DFT results

Calculations on the reaction [C2H5O]* + MoF6 → F* + [C2H5O]MoF5 at a full inhibitor layer of ethanol (bound by EtOH + OH* → C2H5O* + H2O; 5.4 per nm²) on a-Al$_{2}$O$_{3}$ (7.2 OH/nm²) (1.11 nm² surface unit cell) with rev-vdW-DF2//r2SCAN+rVV10 (remark: not checked against measurements; one patch of a glass that a learned potential made; the slab has a lower form) yield a ΔE$_{rxn}$ (separated reactants → adsorbed products) of -1.47 eV and an energy of the separated products relative to the separated reactants of -0.83 eV.
With r2SCAN on r2SCAN+rVV10 geometries, we obtain for the reaction Si-N + HF → Si-F + H-N of one molecule with one Si-N bond in amorphous silicon nitride with excess silicon and 13 at.% incorporated H (SiN:H, simulated as Si$_{52}$N$_{56}$H$_{16}$) (attack on Si bonded to 4 N, cleaving one typical 1.75 Å bond to N that links 3 Si, at 118° and 127° to that bond) (remark: the same calculation in r2SCAN+rVV10 missed its lab check on reaction energies; the glass is a bond-switching model; the attacked bond doesn't fully break) an E(product) − E(empty glass) − E(free molecule) of 0.80 eV.
Calculations on the reaction [C5H7O2]* + HfCpCl3 → Cl* + [C5H7O2]Hf(C5H5)Cl2* (HfCpCl3 = trichloro(cyclopentadienyl)hafnium) at a full inhibitor layer of acetylacetone (enol) (bound by Hacac → C5H7O2* + ½ H2; 2.7 per nm²) on bare Cu(111) (1.48 nm² cell) with rev-vdW-DF2//r2SCAN+rVV10 (remark: not checked against measurements; a product has no bond to the surface, and might desorb) yield a ΔE$_{rxn}$ (separated reactants → adsorbed products) of -1.87 eV.
Calculations on Ta(NH)I$_{2}$* → Ta(NH)I* + I* on the N-terminated ε-TaN(10$\bar{1}$1) surface with RPBE//rev-vdW-DF2 (remark: this method puts whole depositions too far uphill) yield a ΔE$_{r}$ (each adsorbed species calculated separately) of -0.26 eV.
Calculations on the reaction O-[C3H9Si]* + MoO2Cl2 → O-MoOCl2(O[C3H9Si])* at a full inhibitor layer of (dimethylamino)trimethylsilane (bound by SiMe3(NMe2) + H* → SiC3H9* + C2H7N; 2.7 per nm²) on OH-terminated a-MoO$_{3}$ (4.1 OH/nm²) as a model for molybdenum native oxide (1.46 nm² surface unit cell) with r2SCAN+rVV10 (remark: not checked against measurements; one patch of a glass that a learned potential made) yield a ΔE$_{rxn}$ (separated reactants → adsorbed products) of -0.38 eV.
With rev-vdW-DF2, we obtain for the reaction CO2* → CO* + O* on Al/Sc-terminated Al3Sc(111) (remark: not checked against measurements) a ΔE$_{r}$ (each adsorbed species calculated separately) of -1.36 eV.
Calculations on cyclo[C(C(CH$_{2}$)$_{2}$)CH(O)CHC(CH$_{2}$)CHCH]* + O* → cyclo[C(C(CH$_{2}$)$_{2}$)CH(O)CHC(CH)CHCH]* + OH* on Ru(0001) with r2SCAN+rVV10//rev-vdW-DF2 (remark: not checked against measurements) yield a ΔE$_{r}$ (each adsorbed species calculated separately) of 1.17 eV.
With rev-vdW-DF2, we obtain for the reaction HCl* → Cl* + H* on Al/Ni-terminated NiAl(110) precovered with 8.5 Cl per nm² (0.94 nm² cell) (remark: not checked against measurements) a ΔE$_{r}$ (each adsorbed species calculated separately) of 0.21 eV.